formula & functional & remark & optical relative permittivity ε_opt & zero-frequency dielectric constant \\
\hline
non-crystalline SiAlON (26.9 at.% Si, 11.5 at.% Al, 42.5 at.% O and 19.1 at.% N) & r2SCAN+rVV10 & a learned potential made the glass & 2.94 & 6.57 \\
non-crystalline SiZrON (40.3 at.% Si, 2.1 at.% Zr, 2.9 at.% O and 54.7 at.% N) & r2SCAN+rVV10 & a learned potential made the glass & 4.28 & 9.26 \\
non-crystalline ZrAlHfYON (19.1 at.% Zr, 12.6 at.% Al, 4.5 at.% Hf, 4.5 at.% Y, 32.7 at.% O and 26.7 at.% N) & r2SCAN+rVV10 & a learned potential made the glass & 5.34 & 21.9 \\
non-crystalline silicon lanthanum zirconium oxide (La/(Si+La+Zr) = 0.2, Zr/(Si+La+Zr) = 0.13) & r2SCAN+rVV10 & a learned potential made the glass & 2.85 & 9.84 \\
non-crystalline hafnium lanthanum titanium oxide (La/(Hf+La+Ti) = 0.21, Ti/(Hf+La+Ti) = 0.21) & r2SCAN+rVV10 & a learned potential made the glass & 4.43 & 22.8 \\
non-crystalline Si-Ti-O (cation ratio Si:Ti = 95:5) & r2SCAN+rVV10 & a learned potential made the glass; the cells have voids & 2.19 & 3.99 \\
non-crystalline AlSiON (38 at.% Al, 4.2 at.% Si, 42.1 at.% O and 15.6 at.% N) & r2SCAN+rVV10 & a learned potential made the glass & 3.16 & 8.76 \\
non-crystalline aluminum titanium strontium oxide (Ti/(Al+Ti+Sr) = 0.19, Sr/(Al+Ti+Sr) = 0.16) & r2SCAN+rVV10 & a learned potential made the glass & 3.21 & 11.4 \\
non-crystalline hafnium silicon niobium yttrium oxide (Si/(Hf+Si+Nb+Y) = 0.26, Nb/(Hf+Si+Nb+Y) = 0.23, Y/(Hf+Si+Nb+Y) = 0.15) & r2SCAN+rVV10 & a learned potential made the glass & 3.83 & 16.1 \\
amorphous Si36N35C29 at 2.756 g/cm³ & r2SCAN+rVV10 & a learned potential made the glass & 5.43 & 9.40 \\
non-crystalline IZO (In:Zn = 66:34) & r2SCAN+rVV10 & a learned potential made the glass & 4.52 & 15.0 \\
non-crystalline hafnium tantalum zirconium oxide (Ta/(Hf+Ta+Zr) = 0.29, Zr/(Hf+Ta+Zr) = 0.14) & r2SCAN+rVV10 & a learned potential made the glass & 4.44 & 20.3 \\